Computed values

Calculations on the band of the C-C stretch of CH3 bonded to C (mixed with the N-C stretch of CH3 bonded to N; one mode per cell) at the reacting site after the step N-Hf(NH2)(NEtMe)2* + NH3 → N-Hf(NH2)2(NEtMe)* + HNEtMe (earlier: Hf(NEtMe)4 binds at N-H and loses NEtMe as HNEtMe, then NH3 replaces the grafted group's NEtMe with NH2, releasing HNEtMe) on β-Si3N4(0001) functionalized with NH2 at 6.0/nm² and NH at 6.0/nm² (1.5 nm² cell) with r2SCAN+rVV10 (remark: the product may have lower forms) yield a mean length of the stretching bonds of 1.517 Å, a Cartesian force constant between the bond's two atoms (along the bond) of 19.2 eV/Å² and a share of the named motion in the band of 40 %.

Calculations on the band of the symmetric C-H stretch of CH3 bonded to Si (3 modes per cell) at the reacting site before the step O-SiMe3* + ZrCp(NMe2)3 → O-Zr(C5H5)(NMe2)2* + SiMe3(NMe2) (earlier: SiMe3(NMe2) binds at O-H and loses NMe2 as HNMe2) on α-cristobalite SiO2(101) with 4.9 single silanols per nm² (1.6 nm² cell) with rev-vdW-DF2 yield a mean length of the stretching bonds of 1.103 Å.

With rev-vdW-DF2, we obtain for the band of the antisymmetric C-H stretch of CH3 bonded to N (the highest in wavenumber of 3 such; 3 modes per cell) at the reacting site after the step Si-H* + Hf(NMe2)4 → Si-Hf(NMe2)3* + HNMe2 on H-terminated 4H-SiC(0001) (one H per surface Si atom) (1.0 nm² cell) (remark: the product may have lower forms) a mean length of the stretching bonds of 1.099 Å.

Calculations on the band of the antisymmetric Si-O stretch of O bonded to Ga and Si (one mode per cell) at the reacting site after the step O-H* + O-Si(SiCl3)Cl2* → (O)2Si(SiCl3)Cl* + HCl (earlier: Si2Cl6 binds at O-H and loses Cl as HCl; SiCl3 = trichlorosilyl) on a-InGaZnO4 terminated by OH at an areal density of 6.9 nm⁻² (1.2 nm² cell) with rev-vdW-DF2 (remark: one small patch, and a learned potential made the glass; the product may have lower forms) yield a mean length of the stretching bonds of 1.622 Å.

With r2SCAN+rVV10, we obtain for the band of the O-H stretch of hydrogen-bonded OH bonded to two Hf (2 modes per cell) at the reacting site before the step O-H* + SiCl4 → O-SiCl3* + HCl on OH-covered monoclinic HfO2(-111) (2.3 terminal OH nm⁻², 2.3 bridging OH nm⁻²) (1.3 nm² cell) a mean length of the stretching bonds of 0.997 Å, a Cartesian force constant between the bond's two atoms (along the bond) of 34.0 eV/Å² and a hydrogen-bond length from H to O of 1.73 Å.

With PBEsol, we obtain for the band of the symmetric Ru-C stretch of C bonded to O and Ru (mixed with the symmetric Ru-C stretch of C bonded to three C and Ru; skeletal bend at C bonded to three C and Ru; one mode per cell) at the reacting site after the step Ru(dmbd)(CO)3 → Ru(dmbd)(CO)2* + CO (dmbd = 2,3-dimethylbutadiene) on (0001)-oriented α-Al2O3 with a hydroxylated surface (15.3 bridging OH sites/nm²) (1.4 nm² cell) (remark: the product may have lower forms) a mean length of the stretching bonds of 1.869 Å.

Calculations on the band of the Si-H stretch of SiH2 bonded to Ge and Si (2 modes per cell) at the reacting site after the step Si2H6(g) → Si2H5* + H* (at two bonded surface atoms (bare Si and bare Ge)) on Si(110) slab with H atoms on the remaining surface sites (1.3 nm² cell) with PBEsol (remark: the product may have lower forms) yield a mean length of the stretching bonds of 1.506 Å.

With rev-vdW-DF2, we obtain for the band of the Al-Cl stretch of Cl bonded to Al and Mo (the higher in wavenumber of 2 such; 2 modes per cell) at the reacting site after the step MoCl4* → MoCl3* + Cl* (earlier: MoCl5 dissociates at its bond to Cl) on clean Al(111) (1.1 nm² cell) (remark: the product may have lower forms) a mean length of the stretching bonds of 2.216 Å.